DFT results

## Si$_3$N$_4$, N recoil, β-Si$_3$N$_4$, 182-atom supercell, T = 0 K, single 24.8 eV recoil event, site not on a 3-fold axis, coordinated by 3 Si, initial velocity along [0.21 -0.78 0.57 1], 27° from the vector to a bonded atom, Si lying 1.5 Å along and 0.8 Å off the recoil line
RPBE on r²SCAN geometries results
remark: not checked against measurements
stored defect energy after relaxation: 9.17 eV

## H-terminated Si(110), reaction SiHCl(g) + H* → SiH2Cl* (insertion in a surface bond) at a surface Si atom, 1.25 nm² supercell
RPBE//r²SCAN+rVV10 results
remark: not checked against measurements
activation barrier from the adsorbed state: 0.18 eV
relative energy of the transition state (zero = separated reactants): 0.00 eV
reverse activation energy: 1.70 eV

## gaseous AlH2, name: aluminium dihydride
PBE0-D3(BJ)//ωB97X-D3(BJ) results
remark: not checked against measurements
vertical IP: 7.99 eV
electron affinity at the fixed neutral geometry: 0.64 eV
adiabatic electron affinity EA_ad: 0.99 eV
first VDE of the corresponding monoanion: 1.25 eV

## (001) SnF$_4$, reaction SnH* + 3 F* → Sn vacancy + SnHF3(g) at a top Sn atom (originally bonded to 6 F), 1.65 nm² supercell
r²SCAN+rVV10 results
remark: not checked against measurements; a state may be metastable
ΔE$_{des}$ of the etch product: 4.50 eV

## clean (0001) surface of cobalt, surface Co atom (bonded to 9 Co, and to Pt of the adsorbate; 0.1 Å below the adsorbate-free surface's top heavy atom) beside reacted Pt(MeCp)Me3 (split into C7H10Pt (on Co) and 2 × CH3 (on Co)), surface coverage 1.19 nm⁻²
r²SCAN ΔSCF on r²SCAN+rVV10 geometries results
remark: its lab check passed, but had no case like this; its calibration, in a metal, may not carry over; other products may be lower; about the mean of a spin-split line
Co 2p3/2 core-level binding energy (CLBE, Fermi-level reference, aligned to one measured peak): 778.51 eV

## c-BAs, $\mathrm{Mg_{B}}$, defect charge of -1
PBEsol results
direction-independent on-site spring constant k of magnesium: 13.5 eV/Å²

## a-SiO$_2$ (4.1 OH/nm²), N atom (bonded to 2 C and Zr, and to Si of the surface) of intact adsorbed Zr(NMe2)4, surface coverage 0.69 nm⁻²
r²SCAN ΔSCF on r²SCAN+rVV10 geometries results
remark: not checked against measurements; one small patch, and a learned potential made the glass; the surface is metastable, as it has a lower form; at best metastable, as a reacted form is lower
change in N 1s binding energy from that of N bonded to 2 C and Zr in tetrakis(dimethylamino)zirconium vapour: 0.86 eV
initial-state contribution to the N 1s core-level shift relative to N bonded to 2 C and Zr in gas-phase Zr(NMe2)4: 1.33 eV
final-state (screening) part of the N 1s shift (relative to N bonded to 2 C and Zr in gaseous Zr(NMe2)4): -0.47 eV

## the aqueous conversion of [Ti(C2H4NO2)(OH)3(H2O)] (distorted octahedral, singlet, ligand bound by 1 O on N and 1 carbonyl O, protonated at amide N) to [Ti(C2H4NO2)(OH)3] (trigonal bipyramidal, singlet, ligand bound by 1 O on N and 1 carbonyl O, protonated at amide N), balanced by liquid water; ligand, in any protonation state: acetohydroxamate
PBE0-D3(BJ)/SMD//B3LYP-D4 with no outer waters results
remark: not checked against measurements
Gibbs energy change under standard-state conditions at 25 °C: -6.6 kJ mol⁻¹

## gaseous BMe(NMe3)⁺, doublet, cation of: methyl(trimethylamine)boron
ωB97X-D3(BJ) results
Hirshfeld partial charge on boron: 0.23 e
Hirshfeld charge on the CH₃ ligand: 0.07 e
Hirshfeld charge on the trimethylamine ligand: 0.71 e
Hirshfeld ρ$_s$(B): 0.74
sum of Hirshfeld atomic spin populations over the methyl ligand: 0.11
Hirshfeld spin population on the trimethylamine ligand: 0.15

## monoclinic HfO2(001) between Ti3AlC(001) electrodes, Al atom (bonded to 8 Ti at 2.65 to 2.84 Å; in the electrode's outer plane) in a stack
LAK ΔSCF on r²SCAN geometries results
remark: atoms' shifts narrowly missed their lab check; one small model of the interface; the stack's own moments are left out; the frozen core made Al's shifts 12% off in test molecules
Al 2p chemical shift from the mean binding energy in the electrode interior: -0.55 eV

## Al monomer on Ti(0001), no reaction with the surface
PBEsol results
remark: the same calculation in r2SCAN+rVV10 missed its lab check; the program warned about an electronic state; the slab's magnetism may be an artefact
single-atom adsorption strength relative to the gas-phase atom (higher = more strongly bound): 3.92 eV

## hydroxylated MgO(111), with 13.1 bridging OH per nm², band of the umbrella of CH3 bonded to Si (3 modes per cell) at the reacting site after the step O-H* + SiMe3(NMe2) → O-SiMe3* + HNMe2, 0.9 nm² surface cell
r²SCAN+rVV10 results
remark: such values missed their lab check in r2SCAN+rVV10; the product may have lower forms
ω$_{harm}$ (intensity-weighted mean): 1248 1/cm
harmonic freq. (deuterated, H → D): 992 1/cm

## single Cu adatom on Pd-substituted W(110) (Pd in 1/4 of the top layer)
RPBE results
remark: not checked against measurements; the added element's arrangement is assumed
E$_d$ (hopping, easiest direction): 0.442 eV
activation barrier for atomic exchange between the adatom and the surface layer: 0.483 eV

## Cu (Fm$\bar{3}$m, #225), lithium impurity atoms dissolved
optB86b-vdW on r²SCAN geometries results
remark: the same calculation in r2SCAN missed its lab check on differences between solutes
equilibrium activation energy for diffusion by the vacancy mechanism, relative to its most stable site: 1.81 eV

## non-polar orthorhombic (Pbcn) HfO2 with Y on 3.12% of the cation sites and Ta on 3.12% of the cation sites, stress-free, one quasi-random Hf30YTaO64 cell
r²SCAN+rVV10 results
volume per cation site: 36.53 Å3

## SiIOCH(CH$_2$N(CH$_3$)$_2$)(CH$_3$) on Ni/Si-terminated NiSi(111)
RPBE//rev-vdW-DF2 results
remark: the same calculation in rev-vdW-DF2 missed its lab check
formation energy (against CH4(g), NH3(g), H2O(g), SiH4(g), HI(g) and H2(g)): 4.46 eV

## bare W(110) versus amorphous Si3N4 with 4.3 NH2 and 4.3 NH per nm², initial uptake of bis(cyclopentadienyl)dimethylhafnium after the inhibitor acetylacetone (enol) (100 Pa; a layer with a one-molecule gap in each cell wherever it stays), precursor at 10 Pa
transition-state theory on r²SCAN+rVV10 (no better than guessing on published processes) results
remark: this method missed its lab check on sticking probabilities; first steps on ideal surfaces, not a film's selectivity; one patch of a glass that a learned potential made; the slab has a lower form; this approach missed its lab check on selectivity; uptake on W(110) is rough
log10 uptake rate on W(110) minus log10 uptake rate on Si$_3$N$_4$ at 150 °C: 8.1

## nonpolar o-phase (Pbcn) ZrO$_2$ (011) film with 8 layers of metal ions and vacuum on both sides, orientation given for a 5.0 × 5.6 × 5.2 Å bulk cell, each surface carrying 2 adsorbed H$_2$O per 38 Å²
r²SCAN on r²SCAN+rVV10 geometries results
remark: not checked against measurements; the Pbcn crystal isn't quite a minimum; it may have no barrier to the lower form; only metastable
E$_{rel}$ w.r.t. monoclinic P21/c bulk and H$_2$O(g) at 0 K: 220.4 meV per cation

## one K atom on free-standing monolayer GaSe with one Se vacancy in the upper face, where it lands from below
r²SCAN+rVV10 results
remark: this method missed its lab check
z − z$_{mid}$, with z$_{mid}$ the mid-plane of the sheet: -4.81 Å

## H-covered Si(001)-2×1, with one P atom just under the site, reaction SiCl2(g) + H* → SiHCl2* (insertion in a surface bond) at a surface Si atom, 2.36 nm² cell
HSE06-D3(BJ)//r²SCAN+rVV10 results
remark: not checked against measurements; a barrierless path may exist; its electronic state is in doubt; other bonds change too
activation barrier from the start of the path: 0.64 eV
relative energy of the transition state (zero = separated reactants): -0.55 eV
reverse activation energy: 1.58 eV

## splitting of chemisorbed SiBr$_4$ into adsorbed SiBr$_3$ and a bromine adatom on Si-terminated TaSi$_2$(10$\bar{1}$2)
harmonic transition-state theory on optB88-vdW//rev-vdW-DF2 results
remark: the same calculation in rev-vdW-DF2 missed its lab check on barriers
200 °C forward rate constant, log10(k/s⁻¹): 8.7
300 °C forward rate constant, log10(k/s⁻¹): 9.4
400 °C forward rate constant, log10(k/s⁻¹): 9.9
300 °C reverse rate constant per site at unit coverages, log10(k/s⁻¹): -1.9
log10 of the probability of reaction per surface impingement from the gas at 300 °C: -2.0

## dissociation of adsorbed BH$_2$N(CH$_3$)$_2$ into adsorbed BHN(CH$_3$)$_2$ and H on Mo(110)
r²SCAN+rVV10//rev-vdW-DF2 results
remark: not checked against measurements
energy change of the surface reaction, each species adsorbed on its own: -0.03 eV

## reaction of TiCl$_4$ with CH$_3$OH to form Ti(CH$_3$O)Cl$_3$ and HCl in the gas phase
PBE0-D3(BJ)//ωB97X-D3(BJ) results
remark: the same calculation in ωB97M-V missed its lab check on activation energies
enthalpy barrier at 298 K with respect to the free reactants on the singlet potential energy surface: 13.8 kJ mol⁻¹

## gas-phase dissociative ionization e⁻ + Mo(CO)(CNMe) → Mo(CNMe)⁺ + CO + 2 e⁻, CNMe: methyl isocyanide
CCSD(T)//ωB97X-D3(BJ) results
remark: not checked against measurements; a large triples correction; a ground state's spin is unsure
thermodynamic threshold energy at 0 K: 6.80 eV

## wz-AlN:Be,Hf with 4.17% Be and 4.17% Hf as percentages of all cation sites, 0 GPa, Al$_{44}$Be$_2$Hf$_2$N$_{48}$ quasirandom supercell, single configuration, one polar domain
r2SCAN results
remark: the same calculation in r2SCAN+rVV10 missed its lab check
piezoelectric coefficient d$_{33}$: 6.0 pm/V
piezoelectric coefficient d$_{31}$: -2.3 pm/V
piezoelectric coefficient d$_{15}$: -2.3 pm/V
piezoelectric strain coefficient d33,f of a laterally clamped film, along c: 4.48 pm/V

## MIM structure with a monoclinic HfO$_2$(010) dielectric and TiN(001) electrodes, Hf atom (bonded to 6 O at 1.99 to 2.26 Å and 1 N at 2.69 Å; 2.7 Å into the monoclinic HfO2(010) from the electrode's outer plane) in a stack
r2SCAN results
remark: one small model of the interface; the stack has a lower, rebuilt form
q$_{Bader}$(Hf) in the ground state: 2.71 e
increase in electron population on the core-hole atom from states within about 1 eV of the Fermi energy: 0.51

## breaking of the silicon–silicon bond in Si(SiH$_3$)$_2$(OH)-SiH$_3$ (a molecular model of silicon) by the F⁻ anion with the NH$_4$⁺ cation in water, reactants plus 3 explicit H2O, preformed etchant complex conc. 1 M, associative mechanism
ωB97M-V/C-PCM//B3LYP-D4 results
remark: this method missed its lab check; in ωB97M-V/SMD it lies below a neighboring minimum, so is no barrier from that side
G$_{rel}$ of the second TS (Si–Si bond rupture, 25 °C, zero at the isolated reactants): 61.5 kJ mol⁻¹
Gibbs free energy of TS3 (H transfer) relative to the separated reactants at 25 °C: 57.7 kJ mol⁻¹

## amorphous InGaZnO_x (In/Ga/Zn molar ratio 1/1/4), Zn atom (bonded to 4 O; 2.47 Å from the defect) at an O vacancy (charge 0; the missing O was bonded to 1 In and 3 Zn; nearest metals Zn at 1.5 Å, Zn at 1.7 Å, In at 1.9 Å, Zn at 2.5 Å and Zn at 3.6 Å)
r2SCAN results
remark: such values missed their lab check; a learned potential made the glass
⁶⁷Zn quadrupolar coupling constant C_Q: 28.2 MHz
quadrupole asymmetry parameter η: 0.29

## gas-phase reaction CdI2 → CdI + I
ωB97M-V//PBE0-D3(BJ) results
ΔH$_{diss}$(298 K) of the bond: 275.8 kJ mol⁻¹
reaction Gibbs energy, Δ$_r$G, at T = 298 K and p = 1 bar: 235 kJ mol⁻¹
reaction Gibbs energy, Δ$_r$G, at T = 500 K and p = 1 bar: 205 kJ mol⁻¹
reaction Gibbs energy, Δ$_r$G, at T = 700 K and p = 1 bar: 175 kJ mol⁻¹

## nonpolar o-phase (Pbcn) HfO$_2$ (101) film with 8 layers of metal ions and vacuum on both sides, orientation given for a 4.9 × 5.7 × 5.2 Å bulk cell, each surface carrying 3 adsorbed H$_2$O per 41 Å²
LDA on r²SCAN+rVV10 geometries results
remark: not checked against measurements
E$_{rel}$ w.r.t. monoclinic P21/c bulk and H$_2$O(g) at 0 K: 54.9 meV per cation
polymorph energy of the bulk from which the slab was cut, measured from the monoclinic (P21/c) bulk: 184.9 meV per cation

## ordered Hf$_{0.5}$Zr$_{0.5}$O$_2$ (Pc, #7), $\mathrm{La_{Hf}}$, polar orthorhombic phase, Hf and Zr in alternate (001) planes, charge +2, spin 3/2, about C1 symmetry, nucleus: La with 8 O at 2.29 to 2.95 Å, part of the defect, 4.66 Å from the atom with the most spin
HSE06 results
remark: a lower, rearranged state exists; the defect's images may have set the spin's place; the isotropic part lacks core polarization
¹³⁹La Fermi contact hyperfine coupling: 46.9 MHz
anisotropic ¹³⁹La hyperfine coupling constant b (A∥ = a + 2b): 13.4 MHz

## gaseous IrO2H2, name: dihydridodioxoiridium
binary-encounter-Bethe (BEB) theory on Hartree-Fock orbitals with an ωB97M-V threshold results
remark: not checked against measurements; its ionization threshold is unsure; Hartree-Fock's electronic state may differ from DFT's
electron-impact ionisation rate coefficient for Maxwellian electrons at kT = 2 eV: 9.3e-17 m³/s
electron-impact ionisation rate coefficient for Maxwellian electrons at kT = 3 eV: 8.7e-16 m³/s
electron-impact ionisation rate coefficient for Maxwellian electrons at kT = 5 eV: 6.8e-15 m³/s
electron-impact ionisation rate coefficient for Maxwellian electrons at kT = 10 eV: 4.2e-14 m³/s